Computed values

1. Cu interstitial in a-Ta₄N, relaxation started from the biggest holes in the network, averaged over sites: PBEsol on r2SCAN geometries (remark: the same calculation in r2SCAN missed its lab check; a learned potential made the glass; single hops understate the barrier to diffusion) minimum migration energy for one hop 2.08 eV, formation energy of the saddle-point configuration of the lowest-barrier hop, with μ_Cu = E(bulk Cu) 1.75 eV
2. Cu interstitial in a-Ta₅₀Si₂₀N₃₀, relaxation started from the biggest holes in the network, averaged over sites: PBEsol on r2SCAN geometries (remark: the same calculation in r2SCAN missed its lab check; a learned potential made the glass; single hops understate the barrier to diffusion) minimum migration energy for one hop 0.94 eV, formation energy of the saddle-point configuration of the lowest-barrier hop, with μ_Cu = E(bulk Cu) 1.39 eV
3. an extra Mo atom in amorphous W39Si23N38, relaxed from the largest voids, mean over sites: r²SCAN (remark: this method missed its lab check; a learned potential made the glass; the glass settled further at some sites; single hops understate the barrier to diffusion) minimum migration energy for one hop 2.10 eV, formation energy of the saddle-point configuration of the lowest-barrier hop, with μ_Mo = E(bulk Mo) 2.20 eV
4. Mg interstitial in a-WN, relaxation started from the biggest holes in the network, averaged over sites: r²SCAN (remark: this method missed its lab check; a learned potential made the glass; the glass settled further at some sites; other atoms move most in some hops; single hops understate the barrier to diffusion) minimum migration energy for one hop 1.76 eV, formation energy of the saddle-point configuration of the lowest-barrier hop, with μ_Mg = E(bulk Mg) 0.47 eV
5. Si interstitial in a-WSi₂, relaxation started from the biggest holes in the network, averaged over sites: PBEsol on r2SCAN geometries (remark: the same calculation in r2SCAN missed its lab check; a learned potential made the glass; single hops understate the barrier to diffusion) minimum migration energy for one hop 0.81 eV, formation energy of the saddle-point configuration of the lowest-barrier hop, with μ_Si = E(bulk Si) 0.89 eV
6. P interstitial in a-WN, relaxation started from the biggest holes in the network, averaged over sites: r²SCAN (remark: this method missed its lab check; a learned potential made the glass; the glass settled further at some sites; some hops don't start from their lowest state; other atoms move most in some hops; single hops understate the barrier to diffusion) minimum migration energy for one hop 1.48 eV, formation energy of the saddle-point configuration of the lowest-barrier hop, with μ_P = E(bulk P) 2.17 eV
7. Au interstitial in a-W₂N, relaxation started from the biggest holes in the network, averaged over sites: RPBE on r2SCAN geometries (remark: the same calculation in r2SCAN missed its lab check; a learned potential made the glass; other atoms move most in some hops; the glass settled further at some sites; single hops understate the barrier to diffusion) minimum migration energy for one hop 2.24 eV, formation energy of the saddle-point configuration of the lowest-barrier hop, with μ_Au = E(bulk Au) 2.71 eV
8. Al interstitial in a-Ti₃₈B₂₅N₃₇, relaxation started from the biggest holes in the network, averaged over sites: RPBE on r2SCAN geometries (remark: the same calculation in r2SCAN missed its lab check; a learned potential made the glass; some hops end in hardly any well; other atoms move most in some hops; single hops understate the barrier to diffusion) minimum migration energy for one hop 1.61 eV, formation energy of the saddle-point configuration of the lowest-barrier hop, with μ_Al = E(bulk Al) 1.76 eV
9. Ti interstitial in a-Ta₅₀C₂₅N₂₅, relaxation started from the biggest holes in the network, averaged over sites: r²SCAN (remark: this method missed its lab check; a learned potential made the glass; a lower path may be missing; the glass settled further at some sites; single hops understate the barrier to diffusion) minimum migration energy for one hop 2.17 eV, formation energy of the saddle-point configuration of the lowest-barrier hop, with μ_Ti = E(bulk Ti) 0.85 eV
10. Si interstitial in a-TaC, relaxation started from the biggest holes in the network, averaged over sites: r²SCAN (remark: this method missed its lab check; a learned potential made the glass; the glass settled further at some sites; single hops understate the barrier to diffusion) minimum migration energy for one hop 1.48 eV, formation energy of the saddle-point configuration of the lowest-barrier hop, with μ_Si = E(bulk Si) 1.69 eV
11. an extra Au atom in amorphous Ti37Al27C36, relaxed from the largest voids, mean over sites: RPBE on r2SCAN geometries (remark: the same calculation in r2SCAN missed its lab check; a learned potential made the glass; single hops understate the barrier to diffusion) minimum migration energy for one hop 0.84 eV, formation energy of the saddle-point configuration of the lowest-barrier hop, with μ_Au = E(bulk Au) 0.50 eV
12. Ir interstitial in a-Ti₄₇N₃₃O₂₀, relaxation started from the biggest holes in the network, averaged over sites: PBEsol on r2SCAN geometries (remark: the same calculation in r2SCAN missed its lab check; a learned potential made the glass; other atoms move most in some hops; single hops understate the barrier to diffusion) minimum migration energy for one hop 1.61 eV, formation energy of the saddle-point configuration of the lowest-barrier hop, with μ_Ir = E(bulk Ir) 2.77 eV
13. Mo interstitial in a-Ni₅₀Ta₅₀, relaxation started from the biggest holes in the network, averaged over sites: r²SCAN (remark: this method missed its lab check; a learned potential made the glass; single hops understate the barrier to diffusion) minimum migration energy for one hop 1.49 eV
14. Au interstitial in a-Pd₇₈Cu₆Si₁₆, relaxation started from the biggest holes in the network, averaged over sites: RPBE on r2SCAN geometries (remark: the same calculation in r2SCAN missed its lab check; a learned potential made the glass; other atoms move most in some hops; some hops end in hardly any well; single hops understate the barrier to diffusion) minimum migration energy for one hop 0.66 eV
15. Li interstitial in a-Ru₅₀Ta₅₀, relaxation started from the biggest holes in the network, averaged over sites: r²SCAN (remark: this method missed its lab check; a learned potential made the glass; some hops end in hardly any well; single hops understate the barrier to diffusion) minimum migration energy for one hop 0.88 eV
16. Mo interstitial in a-ZrB₂, relaxation started from the biggest holes in the network, averaged over sites: RPBE on r2SCAN geometries (remark: the same calculation in r2SCAN missed its lab check; a learned potential made the glass; some hops end in hardly any well; single hops understate the barrier to diffusion) minimum migration energy for one hop 2.58 eV, formation energy of the saddle-point configuration of the lowest-barrier hop, with μ_Mo = E(bulk Mo) 2.82 eV
17. Au interstitial in a-Ta₇₅Si₂₅, relaxation started from the biggest holes in the network, averaged over sites: PBEsol on r2SCAN geometries (remark: the same calculation in r2SCAN missed its lab check; a learned potential made the glass; single hops understate the barrier to diffusion) minimum migration energy for one hop 0.81 eV, formation energy of the saddle-point configuration of the lowest-barrier hop, with μ_Au = E(bulk Au) 2.13 eV
18. Ir interstitial in a-Ru₃₇Ta₃₇N₂₆, relaxation started from the biggest holes in the network, averaged over sites: r²SCAN (remark: this method missed its lab check; a learned potential made the glass; single hops understate the barrier to diffusion) minimum migration energy for one hop 1.61 eV, formation energy of the saddle-point configuration of the lowest-barrier hop, with μ_Ir = E(bulk Ir) 2.65 eV
19. Rh interstitial in a-Ru₅₀Ta₅₀, relaxation started from the biggest holes in the network, averaged over sites: RPBE on r2SCAN geometries (remark: the same calculation in r2SCAN missed its lab check; a learned potential made the glass; other atoms move most in some hops; single hops understate the barrier to diffusion) minimum migration energy for one hop 0.94 eV
20. Mg interstitial in a-Ta₅₀Si₂₀N₃₀, relaxation started from the biggest holes in the network, averaged over sites: PBEsol on r2SCAN geometries (remark: the same calculation in r2SCAN missed its lab check; a learned potential made the glass; other atoms move most in some hops; single hops understate the barrier to diffusion) minimum migration energy for one hop 1.48 eV, formation energy of the saddle-point configuration of the lowest-barrier hop, with μ_Mg = E(bulk Mg) 2.28 eV
21. Rh interstitial in a-TaN, relaxation started from the biggest holes in the network, averaged over sites: PBEsol on r2SCAN geometries (remark: the same calculation in r2SCAN missed its lab check; a learned potential made the glass; single hops understate the barrier to diffusion) minimum migration energy for one hop 1.96 eV, formation energy of the saddle-point configuration of the lowest-barrier hop, with μ_Rh = E(bulk Rh) 2.14 eV
22. Au interstitial in a-W₄N, relaxation started from the biggest holes in the network, averaged over sites: r²SCAN (remark: this method missed its lab check; a learned potential made the glass; some hops end in hardly any well; single hops understate the barrier to diffusion) minimum migration energy for one hop 2.10 eV, formation energy of the saddle-point configuration of the lowest-barrier hop, with μ_Au = E(bulk Au) 3.40 eV
23. Ru interstitial in a-Pd₈₀Si₂₀, relaxation started from the biggest holes in the network, averaged over sites: PBEsol on r2SCAN geometries (remark: the same calculation in r2SCAN missed its lab check; a learned potential made the glass; other atoms move most in some hops; the electronic state varies in some hops; single hops understate the barrier to diffusion) minimum migration energy for one hop 1.08 eV
24. W interstitial in a-W₅₀Si₂₀N₃₀, relaxation started from the biggest holes in the network, averaged over sites: PBEsol on r2SCAN geometries (remark: the same calculation in r2SCAN missed its lab check; a learned potential made the glass; the glass settled further at some sites; other atoms move most in some hops; single hops understate the barrier to diffusion) minimum migration energy for one hop 1.76 eV, formation energy of the saddle-point configuration of the lowest-barrier hop, with μ_W = E(bulk W) 2.05 eV
25. Ru interstitial in a-Cu₅₀Zr₅₀, relaxation started from the biggest holes in the network, averaged over sites: r²SCAN (remark: this method missed its lab check; a learned potential made the glass; some hops end in hardly any well; single hops understate the barrier to diffusion) minimum migration energy for one hop 0.63 eV
26. Rh interstitial in a-Ni₅₀Ta₅₀, relaxation started from the biggest holes in the network, averaged over sites: RPBE on r2SCAN geometries (remark: the same calculation in r2SCAN missed its lab check; a learned potential made the glass; other atoms move most in some hops; single hops understate the barrier to diffusion) minimum migration energy for one hop 1.53 eV
27. Ti interstitial in a-Ti₄₂Si₈N₅₀, relaxation started from the biggest holes in the network, averaged over sites: RPBE on r2SCAN geometries (remark: the same calculation in r2SCAN missed its lab check; a learned potential made the glass; single hops understate the barrier to diffusion) minimum migration energy for one hop 1.40 eV, formation energy of the saddle-point configuration of the lowest-barrier hop, with μ_Ti = E(bulk Ti) 0.14 eV
28. Ir interstitial in a-TaB₂, relaxation started from the biggest holes in the network, averaged over sites: RPBE on r2SCAN geometries (remark: the same calculation in r2SCAN missed its lab check; a learned potential made the glass; other atoms move most in some hops; single hops understate the barrier to diffusion) minimum migration energy for one hop 1.72 eV, formation energy of the saddle-point configuration of the lowest-barrier hop, with μ_Ir = E(bulk Ir) 1.94 eV
29. Ti interstitial in a-Ta₅₀Si₂₀N₃₀, relaxation started from the biggest holes in the network, averaged over sites: RPBE on r2SCAN geometries (remark: the same calculation in r2SCAN missed its lab check; a learned potential made the glass; other atoms move most in some hops; single hops understate the barrier to diffusion) minimum migration energy for one hop 1.86 eV, formation energy of the saddle-point configuration of the lowest-barrier hop, with μ_Ti = E(bulk Ti) 0.88 eV
30. an extra Ag atom in amorphous WSi2, relaxed from the largest voids, mean over sites: r²SCAN (remark: this method missed its lab check; a learned potential made the glass; other atoms move most in some hops; single hops understate the barrier to diffusion) minimum migration energy for one hop 1.43 eV, formation energy of the saddle-point configuration of the lowest-barrier hop, with μ_Ag = E(bulk Ag) 2.28 eV
31. Ta interstitial in a-Ta₄N₅, relaxation started from the biggest holes in the network, averaged over sites: PBEsol on r2SCAN geometries (remark: the same calculation in r2SCAN missed its lab check; a learned potential made the glass; the glass settled further at some sites; single hops understate the barrier to diffusion) minimum migration energy for one hop 1.40 eV, formation energy of the saddle-point configuration of the lowest-barrier hop, with μ_Ta = E(bulk Ta) 1.13 eV
32. Ir interstitial in a-Ru₇₂B₂₈, relaxation started from the biggest holes in the network, averaged over sites: RPBE on r2SCAN geometries (remark: the same calculation in r2SCAN missed its lab check; a learned potential made the glass; single hops understate the barrier to diffusion) minimum migration energy for one hop 1.80 eV